Calculated properties

1. In4PSb3 (P3m1): SevenNet-0 (machine-learned potential) elastic stiffness coefficient c44 11.38 GPa, Poisson's ratio from the Hill-averaged bulk and shear moduli 0.358, calculated Vickers hardness (empirical relation) 1.778 GPa, longitudinal sound speed in the polycrystalline material 3.189 km/s, polycrystalline shear wave velocity 1.501 km/s, Debye temperature derived from elastic moduli 155.3 K
2. RbAuF6 (R-3m): PET-MAD-S 1.6 (machine-learned potential) elastic stiffness coefficient c44 6.85 GPa, Poisson's ratio from the Hill-averaged bulk and shear moduli 0.275, longitudinal sound speed in the polycrystalline material 2.503 km/s, polycrystalline shear wave velocity 1.395 km/s, Debye temperature derived from elastic moduli 181.9 K
3. ordered PdIn0.5Ga0.5 (Fm-3m): PBEsol elastic stiffness coefficient c44 24.77 GPa, Drude plasma energy ħω_p averaged over directions 7.220 eV, ρ0λ averaged over transport directions 9.036 10⁻¹⁶ Ω m², Poisson's ratio from the Hill-averaged bulk and shear moduli 0.437, longitudinal sound speed in the polycrystalline material 4.017 km/s, polycrystalline shear wave velocity 1.347 km/s
4. MgY2SiO6 (R-3): LDA elastic stiffness coefficient c44 57.29 GPa, Poisson's ratio from the Hill-averaged bulk and shear moduli 0.321, longitudinal sound speed in the polycrystalline material 7.320 km/s, polycrystalline shear wave velocity 3.760 km/s, Debye temperature derived from elastic moduli 584.2 K
5. AgCu (Pm-3m): WC elastic stiffness coefficient c44 81.53 GPa, Poisson's ratio from the Hill-averaged bulk and shear moduli 0.402
6. YZn2SbO6 (R3): SevenNet-0 (machine-learned potential) elastic stiffness coefficient c44 58.26 GPa, Poisson's ratio from the Hill-averaged bulk and shear moduli 0.324, longitudinal sound speed in the polycrystalline material 6.125 km/s, polycrystalline shear wave velocity 3.129 km/s, Debye temperature derived from elastic moduli 451.6 K
7. ordered HgS0.25Se0.25Te0.5 (I-42m): PET-MAD-S 1.6 (machine-learned potential) elastic stiffness coefficient c44 19.30 GPa, Poisson's ratio from the Hill-averaged bulk and shear moduli 0.366, longitudinal sound speed in the polycrystalline material 2.818 km/s, polycrystalline shear wave velocity 1.294 km/s, Debye temperature derived from elastic moduli 137.3 K
8. BaZrWO6 (P312): CHGNet 0.3.0+D3(BJ) (machine-learned potential) elastic stiffness coefficient c44 22.58 GPa, Poisson's ratio from the Hill-averaged bulk and shear moduli 0.344, longitudinal sound speed in the polycrystalline material 4.281 km/s, polycrystalline shear wave velocity 2.086 km/s, Debye temperature derived from elastic moduli 276.4 K
9. MnRhCoSi (F-43m): HSE06 elastic stiffness coefficient c44 110.5 GPa, largest local spin magnetic moment μ_spin 3.839 μB, Poisson's ratio from the Hill-averaged bulk and shear moduli 0.296, longitudinal sound speed in the polycrystalline material 6.079 km/s, polycrystalline shear wave velocity 3.273 km/s, Debye temperature derived from elastic moduli 470.1 K
10. Cr5Al4Si (P4/mmm): SevenNet-0 (machine-learned potential) elastic stiffness coefficient c44 76.76 GPa, Poisson's ratio from the Hill-averaged bulk and shear moduli 0.341, longitudinal sound speed in the polycrystalline material 7.361 km/s, polycrystalline shear wave velocity 3.620 km/s, Debye temperature derived from elastic moduli 516.2 K
11. YScPtPd (F-43m): HSE06 elastic stiffness coefficient c44 22.36 GPa, Poisson's ratio from the Hill-averaged bulk and shear moduli 0.391, longitudinal sound speed in the polycrystalline material 4.072 km/s, polycrystalline shear wave velocity 1.722 km/s, Debye temperature derived from elastic moduli 215.0 K
12. ordered RbLaS0.5Se1.5 (P3m1): SevenNet-0+D3(BJ) (machine-learned potential) elastic stiffness coefficient c44 18.91 GPa, Poisson's ratio from the Hill-averaged bulk and shear moduli 0.292, longitudinal sound speed in the polycrystalline material 3.600 km/s, polycrystalline shear wave velocity 1.950 km/s, Debye temperature derived from elastic moduli 203.2 K
13. Hf2CN4 (P-3m1): MACE-MPA-0 (machine-learned potential) elastic stiffness coefficient c44 25.64 GPa, Poisson's ratio from the Hill-averaged bulk and shear moduli 0.385, longitudinal sound speed in the polycrystalline material 5.025 km/s, polycrystalline shear wave velocity 2.173 km/s, Debye temperature derived from elastic moduli 317.1 K
14. KGeO3 (P4mm): SevenNet-0 (machine-learned potential) (remark: doubtful: the cell is unstable against strain in DFT) elastic stiffness coefficient c44 17.04 GPa, Poisson's ratio from the Hill-averaged bulk and shear moduli 0.368, longitudinal sound speed in the polycrystalline material 5.217 km/s, polycrystalline shear wave velocity 2.382 km/s, Debye temperature derived from elastic moduli 325.9 K
15. TiWCu (P4/nmm): EAM (force field) elastic stiffness coefficient c44 90.95 GPa, Poisson's ratio from the Hill-averaged bulk and shear moduli 0.288, longitudinal sound speed in the polycrystalline material 4.769 km/s, polycrystalline shear wave velocity 2.602 km/s, Debye temperature derived from elastic moduli 347.7 K
16. Ta3Sc2Zn (P4/mmm): PET-OMat-S (machine-learned potential) elastic stiffness coefficient c44 46.90 GPa, Poisson's ratio from the Hill-averaged bulk and shear moduli 0.399, longitudinal sound speed in the polycrystalline material 3.790 km/s, polycrystalline shear wave velocity 1.556 km/s, Debye temperature derived from elastic moduli 196.6 K
17. Pt2Zn2Ga (P-3m1): SevenNet-0 (machine-learned potential) elastic stiffness coefficient c44 14.45 GPa, Poisson's ratio from the Hill-averaged bulk and shear moduli 0.416, longitudinal sound speed in the polycrystalline material 3.563 km/s, polycrystalline shear wave velocity 1.347 km/s, Debye temperature derived from elastic moduli 178.0 K
18. MgLaPd2Ge2 (P-3m1): SevenNet-l3i5 (machine-learned potential) elastic stiffness coefficient c44 25.96 GPa, Poisson's ratio from the Hill-averaged bulk and shear moduli 0.379, longitudinal sound speed in the polycrystalline material 4.050 km/s, polycrystalline shear wave velocity 1.789 km/s, Debye temperature derived from elastic moduli 222.8 K
19. TaRu2RhAl2 (P4mm): PET-OMat-S (machine-learned potential) elastic stiffness coefficient c44 92.18 GPa, Poisson's ratio from the Hill-averaged bulk and shear moduli 0.296, longitudinal sound speed in the polycrystalline material 5.660 km/s, polycrystalline shear wave velocity 3.045 km/s, Debye temperature derived from elastic moduli 414.8 K
20. CaAg2SiTe4 (I-42m): PET-OMat-S+D3(BJ) (machine-learned potential) (remark: doubtful: it relaxed to a cell whose proportions differ from the given one's by over 8%) elastic stiffness coefficient c44 17.11 GPa, Poisson's ratio from the Hill-averaged bulk and shear moduli 0.362, longitudinal sound speed in the polycrystalline material 3.145 km/s, polycrystalline shear wave velocity 1.462 km/s, Debye temperature derived from elastic moduli 155.1 K
21. InGa6P7 (R3m): PET-OMAD-S (machine-learned potential) elastic stiffness coefficient c44 35.83 GPa, Poisson's ratio from the Hill-averaged bulk and shear moduli 0.268, calculated Vickers hardness (empirical relation) 6.287 GPa, longitudinal sound speed in the polycrystalline material 5.546 km/s, polycrystalline shear wave velocity 3.123 km/s, Debye temperature derived from elastic moduli 375.9 K
22. lanthanum phosphate (I41/a): SevenNet-l3i5 (machine-learned potential) elastic stiffness coefficient c44 42.20 GPa, Poisson's ratio from the Hill-averaged bulk and shear moduli 0.365, longitudinal sound speed in the polycrystalline material 5.977 km/s, polycrystalline shear wave velocity 2.759 km/s, Debye temperature derived from elastic moduli 397.9 K [lab value: LaPO4 (monazite, P21/c): Poisson's ratio 0.28]
23. LaMo2Sn2C (P4/mmm): PET-OMAD-S (machine-learned potential) elastic stiffness coefficient c44 68.75 GPa, Poisson's ratio from the Hill-averaged bulk and shear moduli 0.282, longitudinal sound speed in the polycrystalline material 5.108 km/s, polycrystalline shear wave velocity 2.815 km/s, Debye temperature derived from elastic moduli 350.0 K
24. PtCoNi2Si2 (P4mm): PET-OMat-S (machine-learned potential) elastic stiffness coefficient c44 62.38 GPa, Poisson's ratio from the Hill-averaged bulk and shear moduli 0.345, longitudinal sound speed in the polycrystalline material 5.491 km/s, polycrystalline shear wave velocity 2.671 km/s, Debye temperature derived from elastic moduli 388.6 K